First-principles data

Within r2SCAN meta-GGA, Zr2WZn (space group P4/mmm) is found to have a states at Fermi level with spin-orbit coupling of 0.85 per eV per atom and a cohesive energy with spin-orbit coupling of 5.13 eV/atom. Within r2SCAN meta-GGA, Pd6Ag5Sn (space group P2/m, monoclinic) is found to have a states at Fermi level with spin-orbit coupling of 0.22 per eV per atom. Within r2SCAN meta-GGA, TaNb6Mo5 (space group Cmmm, orthorhombic) is found to have a states at Fermi level with spin-orbit coupling of 0.65 per eV per atom. Within r2SCAN+rVV10, SbTe2 (space group Cmce, orthorhombic) is found to have a states at Fermi level with spin-orbit coupling of 0.50 per eV per atom. La2RuIr3P4 (space group P-4m2, tetragonal) was studied in r2SCAN meta-GGA, where its states at Fermi level with spin-orbit coupling equals 0.37 per eV per atom and its cohesive energy with spin-orbit coupling equals 5.80 eV/atom. Within r2SCAN meta-GGA, La3Zr2TaN6 (space group C2/m, monoclinic) is found to have a states at Fermi level with spin-orbit coupling of 0.30 per eV per atom and a cohesive energy with spin-orbit coupling of 6.56 eV/atom. Within r2SCAN meta-GGA, Y7Au3 (space group P6_3mc, hexagonal) is found to have a states at Fermi level with spin-orbit coupling of 0.89 per eV per atom. PtCu2Zn5 (space group I4/mmm, tetragonal) was studied in r2SCAN meta-GGA, where its states at Fermi level with spin-orbit coupling equals 0.25 per eV per atom and its cohesive energy with spin-orbit coupling equals 2.78 eV/atom. Within r2SCAN meta-GGA, LaNi2Ir (space group R3m, rhombohedral) is found to have a states at Fermi level with spin-orbit coupling of 0.62 per eV per atom and a cohesive energy with spin-orbit coupling of 5.22 eV/atom. La2RhAu3Zn4 (space group P-4m2, tetragonal) was studied in r2SCAN meta-GGA, where its states at Fermi level with spin-orbit coupling equals 0.52 per eV per atom. TaVGa (space group Imma) was studied in r2SCAN meta-GGA, where its states at Fermi level with spin-orbit coupling equals 0.61 per eV per atom. Within r2SCAN meta-GGA, Sr2Zn3GaSn4 (space group P-4m2, tetragonal) is found to have a states at Fermi level with spin-orbit coupling of 0.23 per eV per atom. Within r2SCAN+rVV10, La2SnTe5 (space group Pbam, orthorhombic) is found to have a states at Fermi level with spin-orbit coupling of 0.29 per eV per atom. Within r2SCAN+U, Bi2ZnNiO6 (space group P21/c) is found to have a states at Fermi level with spin-orbit coupling of 0.09 per eV per atom. Within r2SCAN meta-GGA, VW6Cr (space group Cmmm, orthorhombic) is found to have a states at Fermi level with spin-orbit coupling of 0.42 per eV per atom and a cohesive energy with spin-orbit coupling of 6.69 eV/atom. Within r2SCAN meta-GGA, NbMoPt6 (space group Pmm2, orthorhombic) is found to have a states at Fermi level with spin-orbit coupling of 0.54 per eV per atom. Within r2SCAN+rVV10, Sr6Bi3O2 (space group I4/mmm, tetragonal) is found to have a states at Fermi level with spin-orbit coupling of 0.33 per eV per atom. Within r2SCAN meta-GGA, Ir2CuZn3 (space group Cmmm, orthorhombic) is found to have a states at Fermi level with spin-orbit coupling of 0.16 per eV per atom and a cohesive energy with spin-orbit coupling of 3.72 eV/atom. YSc2HfN4 (space group P2/m, monoclinic) was studied in r2SCAN meta-GGA, where its states at Fermi level with spin-orbit coupling equals 0.15 per eV per atom and its cohesive energy with spin-orbit coupling equals 6.72 eV/atom. Ni2Pt6Al (space group P4_2/mnm, tetragonal) was studied in r2SCAN meta-GGA, where its states at Fermi level with spin-orbit coupling equals 0.67 per eV per atom and its cohesive energy with spin-orbit coupling equals 5.22 eV/atom. Within r2SCAN meta-GGA, YZrTaN3 (space group P2_1/m, monoclinic) is found to have a states at Fermi level with spin-orbit coupling of 0.26 per eV per atom and a cohesive energy with spin-orbit coupling of 6.98 eV/atom. TbReB4 (space group Pbam) was studied in r2SCAN meta-GGA, where its states at Fermi level with spin-orbit coupling equals 0.24 per eV per atom. Within r2SCAN meta-GGA, CaIr2Zn3 (space group Cmcm, orthorhombic) is found to have a states at Fermi level with spin-orbit coupling of 0.44 per eV per atom and a cohesive energy with spin-orbit coupling of 3.59 eV/atom. Ca4CePa3N8 (space group R-3m) was studied in r2SCAN meta-GGA, where its states at Fermi level with spin-orbit coupling equals 0.33 per eV per atom.